First-principles data

Task: estimate the r2SCAN+rVV10 result for Ba2ZnAsN in P21/m.
Answer: percentage change in lattice constant a for a volume change of 1% 0.35, relative change in lattice constant b (%) for a volume expansion of 1% 0.25 and relative change in cell parameter c (%) for a relative volume change of 1% 0.44

Task: estimate the r2SCAN+rVV10 result for orthorhombic BPS₄ in I222.
Answer: percentage change in lattice constant a for a volume change of 1% 0.06, relative change in lattice constant b (%) for a volume expansion of 1% 0.52 and relative change in cell parameter c (%) for a relative volume change of 1% 0.42

Q: What does r2SCAN+U give for monoclinic Ba₂CoSi₂O₇?
A: The percentage change in lattice constant a for a volume change of 1% is 0.28, the relative change in lattice constant b (%) for a volume expansion of 1% is 0.36 and the relative change in cell parameter c (%) for a relative volume change of 1% is 0.26.

Task: estimate the r2SCAN result for ZrTa2N in P4/nmm.
Answer: percentage change in lattice constant a for a volume change of 1% 0.37 and relative change in cell parameter c (%) for a relative volume change of 1% 0.26

Task: estimate the r2SCAN result for tetragonal Nb₃Ga₂ in P4/mbm.
Answer: percentage change in lattice constant a for a volume change of 1% 0.31 and relative change in cell parameter c (%) for a relative volume change of 1% 0.38

Q: What does r2SCAN give for hexagonal ZrMoP in P6̄2m?
A: The percentage change in lattice constant a for a volume change of 1% is 0.32 and the relative change in cell parameter c (%) for a relative volume change of 1% is 0.36.

Q: What does r2SCAN give for trirutile MgTa₂O₆?
A: The percentage change in lattice constant a for a volume change of 1% is 0.38 and the relative change in cell parameter c (%) for a relative volume change of 1% is 0.24.

Q: What does r2SCAN+rVV10 give for Ga2(SO4)(TeO3)(OH)2 in P21/m?
A: The percentage change in lattice constant a for a volume change of 1% is 0.17, the relative change in lattice constant b (%) for a volume expansion of 1% is 0.18 and the relative change in cell parameter c (%) for a relative volume change of 1% is 0.61.

Task: estimate the r2SCAN result for tetragonal Pb₄ZrTi₃O₁₂ in I4mm.
Answer: percentage change in lattice constant a for a volume change of 1% -0.11 and relative change in cell parameter c (%) for a relative volume change of 1% 1.22

Q: What does r2SCAN give for tetragonal CaCu₂Si₂ in I4/mmm?
A: The percentage change in lattice constant a for a volume change of 1% is 0.37 and the relative change in cell parameter c (%) for a relative volume change of 1% is 0.27.

Task: estimate the r2SCAN result for monoclinic Ga₄SnO₈ in C2/m.
Answer: percentage change in lattice constant a for a volume change of 1% 0.56, relative change in lattice constant b (%) for a volume expansion of 1% 0.17 and relative change in cell parameter c (%) for a relative volume change of 1% 0.22

Q: What does r2SCAN give for tetragonal Fe₃Co in P4/mmm?
A: The percentage change in lattice constant a for a volume change of 1% is 0.34 and the relative change in cell parameter c (%) for a relative volume change of 1% is 0.32.

Q: What does r2SCAN+rVV10 give for orthorhombic CdZn₄Te₄S in Imm2?
A: The percentage change in lattice constant a for a volume change of 1% is 0.34, the relative change in lattice constant b (%) for a volume expansion of 1% is 0.34 and the relative change in cell parameter c (%) for a relative volume change of 1% is 0.32.

Q: What does r2SCAN+rVV10 give for chalcopyrite ZnSnAs₂?
A: The percentage change in lattice constant a for a volume change of 1% is 0.34 and the relative change in cell parameter c (%) for a relative volume change of 1% is 0.32.

Q: What does r2SCAN give for hexagonal LaPd₅ in P6/mmm?
A: The percentage change in lattice constant a for a volume change of 1% is 0.35 and the relative change in cell parameter c (%) for a relative volume change of 1% is 0.30.

Q: What does r2SCAN give for hexagonal Zr₅CSb₃ in P6₃/mcm?
A: The percentage change in lattice constant a for a volume change of 1% is 0.31 and the relative change in cell parameter c (%) for a relative volume change of 1% is 0.37.

Q: What does r2SCAN give for C54 RuAl₂?
A: The percentage change in lattice constant a for a volume change of 1% is 0.33, the relative change in lattice constant b (%) for a volume expansion of 1% is 0.39 and the relative change in cell parameter c (%) for a relative volume change of 1% is 0.28.

Task: estimate the r2SCAN result for YbCu4Al8 in I4/mmm.
Answer: percentage change in lattice constant a for a volume change of 1% 0.33 and relative change in cell parameter c (%) for a relative volume change of 1% 0.34

Task: estimate the r2SCAN result for tetragonal BaGa₄ in I4/mmm.
Answer: percentage change in lattice constant a for a volume change of 1% 0.35 and relative change in cell parameter c (%) for a relative volume change of 1% 0.29

Q: What does r2SCAN give for LaRh3Ga2 in P6/mmm?
A: The percentage change in lattice constant a for a volume change of 1% is 0.39 and the relative change in cell parameter c (%) for a relative volume change of 1% is 0.22.

Task: estimate the r2SCAN result for C49 HfSi2 in Cmcm.
Answer: percentage change in lattice constant a for a volume change of 1% 0.28, relative change in lattice constant b (%) for a volume expansion of 1% 0.49 and relative change in cell parameter c (%) for a relative volume change of 1% 0.22

Q: What does r2SCAN give for CrSi2-type NbGe₂?
A: The percentage change in lattice constant a for a volume change of 1% is 0.38 and the relative change in cell parameter c (%) for a relative volume change of 1% is 0.25.

Task: estimate the r2SCAN+rVV10 result for rhombohedral Bi in R-3m.
Answer: percentage change in lattice constant a for a volume change of 1% 0.13 and relative change in cell parameter c (%) for a relative volume change of 1% 0.74

Q: What does r2SCAN+rVV10 give for inverse perovskite Sr₃GeO in Pnma?
A: The percentage change in lattice constant a for a volume change of 1% is 0.37, the relative change in lattice constant b (%) for a volume expansion of 1% is 0.34 and the relative change in cell parameter c (%) for a relative volume change of 1% is 0.29.

Task: estimate the r2SCAN result for Ti₄GaC₃ MAX phase.
Answer: percentage change in lattice constant a for a volume change of 1% 0.30 and relative change in cell parameter c (%) for a relative volume change of 1% 0.39

Task: estimate the r2SCAN result for tetragonal Cu₂MgGeSe₄ in I4̄2m.
Answer: percentage change in lattice constant a for a volume change of 1% 0.31 and relative change in cell parameter c (%) for a relative volume change of 1% 0.38

Task: estimate the r2SCAN result for monoclinic Ba₃Ca₂Si₂N₆ in C2/c.
Answer: percentage change in lattice constant a for a volume change of 1% 0.22, relative change in lattice constant b (%) for a volume expansion of 1% 0.43 and relative change in cell parameter c (%) for a relative volume change of 1% 0.33

Q: What does r2SCAN give for rhombohedral Sc₅Hf₃N₈ in R3̄m?
A: The percentage change in lattice constant a for a volume change of 1% is 0.33 and the relative change in cell parameter c (%) for a relative volume change of 1% is 0.33.

Task: estimate the r2SCAN result for Sr2ScCrAsO3 in P4/nmm.
Answer: percentage change in lattice constant a for a volume change of 1% 0.26 and relative change in cell parameter c (%) for a relative volume change of 1% 0.49

Task: estimate the r2SCAN+rVV10 result for cinnabar (HgS).
Answer: percentage change in lattice constant a for a volume change of 1% 0.40 and relative change in cell parameter c (%) for a relative volume change of 1% 0.19

Q: What does r2SCAN give for SrMgSi2 in Pnma?
A: The percentage change in lattice constant a for a volume change of 1% is 0.33, the relative change in lattice constant b (%) for a volume expansion of 1% is 0.34 and the relative change in cell parameter c (%) for a relative volume change of 1% is 0.33.

Q: What does r2SCAN give for Be2SnSiP4 in I-4?
A: The percentage change in lattice constant a for a volume change of 1% is 0.34 and the relative change in cell parameter c (%) for a relative volume change of 1% is 0.33.